Q: What does HSE06 on r2SCAN geometries give for an O atom (bonded to 3 In and 1 Zn; 3.02 Å from the defect) at interstitial H (charge -1; as H on metal; nearest metals In at 1.9 Å, In at 2.0 Å, Ga at 2.7 Å, Ga at 2.8 Å and Zn at 3.0 Å) in a-InGaZnO₄ model prepared by cooling at 3 K/ps (remark: such values missed their lab check; a learned potential made the glass; usually not the lowest form at this charge)?
A: The NQCC C_Q for ¹⁷O is -1.25 MHz.